First-principles data

Zn migration by the interstitial mechanism in Nb (Im-3m) was studied in r2SCAN (remark: not checked against measurements), where its formation energy of the highest transition state for Zn migration, referenced to bulk Zn equals 2.92 eV.
Titanium hopping between interstitial positions in HfB$_2$ (P6/mmm) was studied in RPBE on r2SCAN geometries (remark: not checked against measurements; may not be converged with the cell's size), where its formation energy of the highest transition state for Ti migration, referenced to bulk Ti equals 12.88 eV.
Within PBEsol on r2SCAN geometries, Fe migration by the interstitial mechanism in W (Pm-3n) (remark: not checked against measurements) is found to have a formation energy of the highest transition state for Fe migration, referenced to bulk Fe of 5.29 eV.
Nickel hopping between interstitial positions in TaN (P$\bar{6}$2m) was studied in PBEsol on r2SCAN geometries (remark: not checked against measurements; may not be converged with the cell's size), where its formation energy of the highest transition state for Ni migration, referenced to bulk Ni equals 7.30 eV.